r2SCAN meta-GGA run on WFe₂Ni₅ in I4/mmm, tetragonal finished: formation energy from the elements = 0.07 eV per atom
DFT (PBEsol) run on HfNb₂Si₃Ge₃ in C2, monoclinic finished: formation energy from the elements = -0.55 eV per atom
r2SCAN meta-GGA run on SnSi₄C₅ in P3m1, trigonal finished: formation energy from the elements = -0.02 eV per atom
HSE06 hybrid DFT run on Nb₆AlSn in Pm3̄, cubic finished: formation energy from the elements = -0.26 eV per atom
SCAN+rVV10 run on Ba₂BiPbS₆ in P4/mmm, tetragonal (remark: doubtful: it includes the strain energy of another functional's geometry) finished: formation energy from the elements = -0.96 eV per atom
r²SCAN+D3(BJ) run on HfSn₂S₄Se₂ in P3̄m1, trigonal finished: formation energy from the elements = -0.96 eV per atom
rMS-RPBEl run on Sr₄Pt₃P in Pmm2, orthorhombic finished: formation energy from the elements = -0.78 eV per atom
r2SCAN meta-GGA run on Cu₃AsSe₄ in Pmn2₁, orthorhombic (remark: doubtful: it includes the strain energy of another functional's geometry) finished: formation energy from the elements = -0.18 eV per atom [expt.: Cu3AsSe4 (I-42m): formation enthalpy = -157.2 kJ/mol (298 K, EMF)]
RPA@r²SCAN run on ZnPo in Fm-3m finished: formation energy from the elements = -0.16 eV per atom
DFT-LDA run on Mn2O3 in Ia-3 finished: formation energy from the elements = -1.79 eV per atom [expt.: formation enthalpy = -958 kJ/mol (cubic, 298 K)]
r2SCAN meta-GGA run on ferric antimonate in I4₁md, tetragonal, FM spin arrangement finished: formation energy from the elements = -1.57 eV per atom
DFT (PBEsol) run on TaTiCu in P4/nmm finished: formation energy from the elements = 0.00 eV per atom